First-principles data

Within optB86b-vdW, a bilayer of GaSe-type Ga2SSe (S-Ga-Ga-Se from the bottom) on SnS2 in AbC BaaB stacking (stacking notation starts at the bottom, capitals mark anions, common in-plane lattice imposed on the layers) (remark: not checked against measurements) is found to have a dipole potential step (upper vacuum relative to lower vacuum) of 272.8 mV, a frequency of the shearing vibration between rigid layers of 16.8 cm-1 and an interlayer breathing frequency ωLB in the rigid-layer model of 29.2 cm-1.

a bilayer of ZrSSe (S-Zr-Se from the bottom) on GaSe in AbbA BaC stacking (sites lettered from the bottom, anions in capitals, strained to a common lattice) was studied in rev-vdW-DF2 (remark: not checked against measurements), where its dipole potential step (upper vacuum relative to lower vacuum) equals -118.5 mV, its frequency of the shearing vibration between rigid layers equals 12.0 cm-1 and its interlayer breathing frequency ωLB in the rigid-layer model equals 29.5 cm-1.

a bilayer of H-WSeTe (Se-W-Te from the bottom) in AbA BaB stacking (stacking listed bottom to top, anions in uppercase) was studied in r2SCAN+rVV10 (remark: not checked against measurements), where its dipole potential step (upper vacuum relative to lower vacuum) equals 1404.7 mV and its net electron gain of the top layer from the bottom layer equals 3.03 ×10¹² cm⁻².

a parallel bilayer of H-WTe2 on PtS2 midway between AbC AbA and AbC BcB stacking (sites lettered from the bottom, anions in capitals, strained to a common lattice) was studied in HSE06-D3(BJ) on r2SCAN+rVV10 geometries (remark: not checked against measurements), where its dipole potential step (upper vacuum relative to lower vacuum) equals 188.7 mV.

a bilayer of PtSSe (S-Pt-Se from the bottom) on ZrS2 in AbC BaC stacking (sites lettered from the bottom, anions in capitals, strained to a common lattice) was studied in rev-vdW-DF2 (remark: not checked against measurements), where its dipole potential step (upper vacuum relative to lower vacuum) equals 514.8 mV, its frequency of the shearing vibration between rigid layers equals 16.5 cm-1 and its interlayer breathing frequency ωLB in the rigid-layer model equals 32.7 cm-1.

BP on MoSSe in AbA Ca stacking, MoSSe ordered S-Mo-Se from the bottom (stacking notation starts at the bottom, capitals mark anions, common in-plane lattice imposed on the layers) was studied in HSE06-D3(BJ) on r2SCAN+rVV10 geometries (remark: not checked against measurements), where its dipole potential step (upper vacuum relative to lower vacuum) equals 892.9 mV.

Within rev-vdW-DF2, a bilayer of GaSe-type In2SeTe (Se-In-In-Te from the bottom) midway between AbbA BccB and AbbA CaaC stacking (stacking listed bottom to top, anions in uppercase) (remark: not checked against measurements) is found to have a dipole potential step (upper vacuum relative to lower vacuum) of 524.8 mV.

Within rev-vdW-DF2, a parallel bilayer of GaSe-type AlSe on SnS2 midway between AbC AbbA and AbC BccB stacking (sites lettered from the bottom, anions in capitals, strained to a common lattice) (remark: not checked against measurements) is found to have a dipole potential step (upper vacuum relative to lower vacuum) of 132.6 mV.

Within HSE06-D3(BJ) on r2SCAN+rVV10 geometries, a bilayer of GaSe-type Ga2SeTe (Se-Ga-Ga-Te from the bottom) on ZrSe2 in AbC BaaB stacking (stacking notation starts at the bottom, capitals mark anions, common in-plane lattice imposed on the layers) (remark: not checked against measurements) is found to have a dipole potential step (upper vacuum relative to lower vacuum) of 282.0 mV.

a bilayer of ZrSSe (S-Zr-Se from the bottom) on HfSe2 in AbC AcB stacking (sites lettered from the bottom, anions in capitals, strained to a common lattice) was studied in HSE06-D3(BJ) on r2SCAN+rVV10 geometries (remark: not checked against measurements), where its dipole potential step (upper vacuum relative to lower vacuum) equals -46.1 mV.

Within optB86b-vdW, a bilayer of GaSe-type GaInS2 (S-In-Ga-S from the bottom) on SnSe2 in AbC CbbC stacking (sites lettered from the bottom, anions in capitals, strained to a common lattice) (remark: not checked against measurements) is found to have a dipole potential step (upper vacuum relative to lower vacuum) of 301.0 mV.

a bilayer of GaSe-type Ga2SSe (S-Ga-Ga-Se from the bottom) on H-MoTe2 midway between AbA BccB and AbA CaaC stacking (stacking notation starts at the bottom, capitals mark anions, common in-plane lattice imposed on the layers) was studied in rev-vdW-DF2 (remark: not checked against measurements), where its dipole potential step (upper vacuum relative to lower vacuum) equals 255.0 mV.

an antiparallel bilayer of GaSe-type InS on SnSe2 in AbC CbbC stacking (stacking notation starts at the bottom, capitals mark anions, common in-plane lattice imposed on the layers) was studied in HSE06-D3(BJ) on r2SCAN+rVV10 geometries (remark: not checked against measurements), where its dipole potential step (upper vacuum relative to lower vacuum) equals 16.1 mV.

Within optB86b-vdW, a bilayer of GaSe-type Ga2SSe (S-Ga-Ga-Se from the bottom) on HfS2 in AbC CbbC stacking (stacking notation starts at the bottom, capitals mark anions, common in-plane lattice imposed on the layers) (remark: not checked against measurements) is found to have a dipole potential step (upper vacuum relative to lower vacuum) of 372.3 mV.

Within HSE06-D3(BJ) on r2SCAN+rVV10 geometries, a 5-layer stack of InSe in AbbA BccB AbbA CaaC AbbA stacking (sites lettered from the bottom, anions in capitals) (remark: not checked against measurements) is found to have a dipole potential step (upper vacuum relative to lower vacuum) of -0.6 mV and an out-of-plane 2D polarization (positive upward) of -0.005 pC/m.

the ZrSSe/PtSe2 heterobilayer (ZrSSe on top, ordered Se-Zr-S from the bottom) at the midpoint between the AbC AcB and AbC BaC stackings (stacking notation starts at the bottom, capitals mark anions, common in-plane lattice imposed on the layers) was studied in optB86b-vdW (remark: not checked against measurements), where its dipole potential step (upper vacuum relative to lower vacuum) equals 13.2 mV.

a bilayer of GaSe-type Ga2SeTe (Se-Ga-Ga-Te from the bottom) in AbbA BccB stacking (stacking listed bottom to top, anions in uppercase) was studied in rev-vdW-DF2 (remark: not checked against measurements), where its dipole potential step (upper vacuum relative to lower vacuum) equals 631.4 mV, its frequency of the shearing vibration between rigid layers equals 13.6 cm-1 and its interlayer breathing frequency ωLB in the rigid-layer model equals 23.0 cm-1.

Within r2SCAN+rVV10, a bilayer of SnSSe (S-Sn-Se from the bottom) in AbC AcB stacking (stacking listed bottom to top, anions in uppercase) (remark: not checked against measurements) is found to have a dipole potential step (upper vacuum relative to lower vacuum) of 555.6 mV and a net electron gain of the top layer from the bottom layer of 1.64 ×10¹² cm⁻².

SnSSe (Se/Sn/S, bottom to top) atop monolayer HfSe2, AbC BaC stacking (stacking notation starts at the bottom, capitals mark anions, common in-plane lattice imposed on the layers) was studied in rev-vdW-DF2 (remark: not checked against measurements), where its dipole potential step (upper vacuum relative to lower vacuum) equals -404.6 mV, its frequency of the shearing vibration between rigid layers equals 11.6 cm-1 and its interlayer breathing frequency ωLB in the rigid-layer model equals 28.3 cm-1.

a bilayer of GaSe-type GaInS2 (S-In-Ga-S from the bottom) on PtSe2 midway between AbC AccA and AbC BaaB stacking (sites lettered from the bottom, anions in capitals, strained to a common lattice) was studied in HSE06-D3(BJ) on r2SCAN+rVV10 geometries (remark: not checked against measurements), where its dipole potential step (upper vacuum relative to lower vacuum) equals 471.2 mV.

Within HSE06-D3(BJ) on r2SCAN+rVV10 geometries, a monolayer of MgBr2 stacked on an identically oriented SnSe2 monolayer in the AbC AbC arrangement (stacking notation starts at the bottom, capitals mark anions, common in-plane lattice imposed on the layers) (remark: not checked against measurements) is found to have a dipole potential step (upper vacuum relative to lower vacuum) of 103.3 mV.

Within rev-vdW-DF2, a parallel MgBr2/ZrSe2 bilayer (MgBr2 on top) in AbC CaB stacking (stacking notation starts at the bottom, capitals mark anions, common in-plane lattice imposed on the layers) (remark: not checked against measurements) is found to have a dipole potential step (upper vacuum relative to lower vacuum) of 135.3 mV.

ZrSSe (Se/Zr/S, bottom to top) atop monolayer SnSe2, AbC CaB stacking (stacking notation starts at the bottom, capitals mark anions, common in-plane lattice imposed on the layers) was studied in HSE06-D3(BJ) on r2SCAN+rVV10 geometries (remark: not checked against measurements), where its dipole potential step (upper vacuum relative to lower vacuum) equals 0.4 mV.

HfSSe (Se/Hf/S, bottom to top) atop monolayer SnS2, AbC AcB stacking (stacking notation starts at the bottom, capitals mark anions, common in-plane lattice imposed on the layers) was studied in optB86b-vdW (remark: not checked against measurements), where its dipole potential step (upper vacuum relative to lower vacuum) equals 124.3 mV, its frequency of the shearing vibration between rigid layers equals 14.5 cm-1 and its interlayer breathing frequency ωLB in the rigid-layer model equals 31.0 cm-1.